First-principles data

crystal & system & theory & result \\
\hline
gaseous Ru(CO)(tBu-dad)⁻ & anion of: carbonyl(1,4-di-tert-butyl-1,4-diazabutadiene)ruthenium & ωB97M-V//ωB97X-D3(BJ) & lowest-energy spin multiplicity 2 \\
gaseous V(N(CH3)2)3(SiH3) & - & ωB97M-V//ωB97X-D3(BJ) & 2S+1 (ground state) 2 \\
gaseous PdH(hfac)⁺ & rearranged, cation of: (hexafluoroacetylacetonato)hydridopalladium & ωB97M-V//ωB97X-D3(BJ) & lowest-energy spin multiplicity 2 \\
gaseous Ni(NH2)Cl & - & ωB97M-V//ωB97X-D3(BJ) & 2S+1 (ground state) 3 \\